r²SCAN+rVV10 predicts that CuMnTe2 (space group P-4m2, no. 115) has an interband ε2 (0.5 eV) of 11, an interband ε2 (0.75 eV) of 13, an interband ε2 (1 eV) of 3.9, an interband ε2 (1.25 eV) of 2.0, an interband ε2 (1.5 eV) of 1.1 and an interband ε2 (2 eV) of 1.3.
r²SCAN+rVV10 predicts that Bi4Sc3Zr (space group Cmmm, no. 65) has an interband ε2 (0.5 eV) of 11, an interband ε2 (0.75 eV) of 13, an interband ε2 (1 eV) of 12, an interband ε2 (1.25 eV) of 14, an interband ε2 (1.5 eV) of 14 and an interband ε2 (2 eV) of 18.
r²SCAN gives Ag6Mg5Ni (space group Immm, no. 71) an interband ε2 (3 eV) of 6.1 and an interband ε2 (5 eV) of 2.9.
r²SCAN gives AlCrIrTi (space group F-43m, no. 216) an interband ε2 (0.5 eV) of 30, an interband ε2 (0.75 eV) of 12, an interband ε2 (1 eV) of 8.6, an interband ε2 (1.25 eV) of 9.0, an interband ε2 (1.5 eV) of 20 and an interband ε2 (2 eV) of 27.
r²SCAN gives Cu2Ag2Zn3 (space group C2/m) an interband ε2 (0.5 eV) of 47, an interband ε2 (0.75 eV) of 31, an interband ε2 (1 eV) of 16, an interband ε2 (1.25 eV) of 8.6, an interband ε2 (1.5 eV) of 5.5 and an interband ε2 (2 eV) of 4.9.
r²SCAN predicts that ScPd6Pb (space group P4/mmm) has an interband ε2 (3 eV) of 14 and an interband ε2 (5 eV) of 7.4.
r²SCAN gives Mg2SnTi (space group P4/mmm, no. 123) an interband ε2 (0.5 eV) of 15, an interband ε2 (0.75 eV) of 13, an interband ε2 (1 eV) of 17, an interband ε2 (1.25 eV) of 22, an interband ε2 (1.5 eV) of 30 and an interband ε2 (2 eV) of 22.
r²SCAN predicts that Ca2Mg3Sn4 (space group Cmce, no. 64) has an interband ε2 (3 eV) of 14 and an interband ε2 (5 eV) of 4.8.
r²SCAN gives Ag3Zn (space group Pmmn) an interband ε2 (0.5 eV) of 24, an interband ε2 (0.75 eV) of 21, an interband ε2 (1 eV) of 32, an interband ε2 (1.25 eV) of 21, an interband ε2 (1.5 eV) of 11 and an interband ε2 (2 eV) of 3.3.
r²SCAN gives LaMgRh4 (space group F-43m, no. 216) an interband ε2 (3 eV) of 11 and an interband ε2 (5 eV) of 9.3.
r²SCAN gives Mg2Ni3P (space group R-3m, no. 166) an interband ε2 (3 eV) of 11 and an interband ε2 (5 eV) of 6.6.
r²SCAN gives GeLaRhY (space group Amm2, no. 38) an interband ε2 (3 eV) of 12 and an interband ε2 (5 eV) of 7.9.